antipolar orthorhombic (Pbca) HfO2 with Mg on 3.12% of the cation sites and compensating vacancies on 1.56% of the O sites, clamped to the polar phase's (111) plane at 0% biaxial strain, in its own lowest orientation, one quasi-random Hf31MgO63 cell; DFT (r2SCAN) (remark: not checked against measurements); shortest edge of the pseudocubic cell: 5.016 Å; middle edge of the pseudocubic cell: 5.071 Å; longest edge of the pseudocubic cell: 5.237 Å
yttrium-doped ZrO$_2$, antipolar orthorhombic phase (Pbca), 6.25% of cation sites doped, 1.56% of oxygen sites vacant as compensation, 0% biaxial strain relative to the polar phase's (111) plane, lowest-energy orientation for this phase, one Zr$_{30}$Y$_2$O$_{63}$ SQS cell; DFT (LDA) (remark: not checked against measurements); shortest edge of the pseudocubic cell: 5.009 Å; middle edge of the pseudocubic cell: 5.062 Å; longest edge of the pseudocubic cell: 5.216 Å
antipolar orthorhombic (Pbca) ZrO2 with Ge on 12.5% of the cation sites, stress-free, one quasi-random Zr28Ge4O64 cell; DFT-PBEsol (remark: not checked against measurements); shortest edge of the pseudocubic cell: 5.011 Å; middle edge of the pseudocubic cell: 5.062 Å; longest edge of the pseudocubic cell: 5.204 Å
tetragonal (P42/nmc) HfO2 with Dy on 6.25% of the cation sites and compensating vacancies on 1.56% of the O sites, stress-free, one quasi-random Hf30Dy2O63 cell; hybrid DFT (HSE06) (remark: not checked against measurements; the tetragonal cell is distorted, and is tetragonal only on average); shortest edge of the pseudocubic cell: 5.083 Å; middle edge of the pseudocubic cell: 5.103 Å; longest edge of the pseudocubic cell: 5.183 Å
polar orthorhombic (Pca21) Hf$_{0.5}$Zr$_{0.5}$O$_2$ with Y on 6.25% of the cation sites and compensating vacancies on 1.56% of the O sites, +3% biaxial strain relative to the polar phase's (001) plane, lowest-energy orientation for this phase, one Hf$_{15}$Zr$_{15}$Y$_2$O$_{63}$ SQS cell; DFT (r2SCAN) (remark: not checked against measurements); shortest edge of the pseudocubic cell: 4.987 Å; middle edge of the pseudocubic cell: 5.219 Å; longest edge of the pseudocubic cell: 5.436 Å
orthorhombic Pbcn HfO$_2$, ε$_{xx}$ = ε$_{yy}$ = +1% referred to the polar phase's (101) plane, this phase's own lowest-energy orientation; r2SCAN+rVV10 (remark: not checked against measurements); shortest edge of the pseudocubic cell: 5.069 Å; middle edge of the pseudocubic cell: 5.122 Å; longest edge of the pseudocubic cell: 5.527 Å
monoclinic (P21/c) HfO2 with Ti on 6.25% of the cation sites, clamped to the polar phase's (111) plane at 0% biaxial strain, in its own lowest orientation, one quasi-random Hf30Ti2O64 cell; DFT-PBEsol (remark: not checked against measurements; the monoclinic phase is strongly distorted); shortest edge of the pseudocubic cell: 5.033 Å; middle edge of the pseudocubic cell: 5.144 Å; longest edge of the pseudocubic cell: 5.377 Å
tetragonal HfO$_2$:Sn (P42/nmc, Sn at 18.8% of cations), 0 GPa, Hf$_{26}$Sn$_6$O$_{64}$ quasirandom supercell, single configuration; DFT-PBEsol (remark: not checked against measurements; the tetragonal cell is distorted, and is tetragonal only on average); shortest edge of the pseudocubic cell: 5.057 Å; middle edge of the pseudocubic cell: 5.073 Å; longest edge of the pseudocubic cell: 5.236 Å
polar orthorhombic Hf$_{0.5}$Zr$_{0.5}$O$_2$ with Ce substituting for 6.25% of the cations, +1% biaxial strain relative to the polar phase's (111) plane, lowest-energy orientation for this phase, one Hf$_{15}$Zr$_{15}$Ce$_2$O$_{64}$ SQS cell; r2SCAN+rVV10 (remark: not checked against measurements); shortest edge of the pseudocubic cell: 5.092 Å; middle edge of the pseudocubic cell: 5.110 Å; longest edge of the pseudocubic cell: 5.290 Å
monoclinic P21/c Hf$_{0.5}$Zr$_{0.5}$O$_2$ with 6.25% cation-site Lu doping and 1.56% of O sites vacant for charge compensation, 0 GPa, Hf$_{15}$Zr$_{15}$Lu$_2$O$_{63}$ quasirandom supercell, single configuration; hybrid DFT (HSE06) (remark: not checked against measurements); shortest edge of the pseudocubic cell: 5.157 Å; middle edge of the pseudocubic cell: 5.189 Å; longest edge of the pseudocubic cell: 5.324 Å
t-ZrO$_2$:Gd (P42/nmc) with 6.25% Gd on the cation sublattice and 1.56% charge-compensating V_O on the O sublattice, 0% biaxial strain relative to the polar phase's (111) plane, lowest-energy orientation for this phase, one Zr$_{30}$Gd$_2$O$_{63}$ SQS cell; DFT (LDA) (remark: not checked against measurements); shortest edge of the pseudocubic cell: 5.050 Å; middle edge of the pseudocubic cell: 5.065 Å; longest edge of the pseudocubic cell: 5.127 Å
Al,Si-codoped m-ZrO$_2$ (P21/c), 12.5% Al and 6.25% Si per cation site, compensating V_O on 3.12% of O sites, 0 GPa, Zr$_{26}$Al$_4$Si$_2$O$_{62}$ quasirandom supercell, single configuration; r2SCAN+rVV10 (remark: not checked against measurements); shortest edge of the pseudocubic cell: 5.095 Å; middle edge of the pseudocubic cell: 5.096 Å; longest edge of the pseudocubic cell: 5.297 Å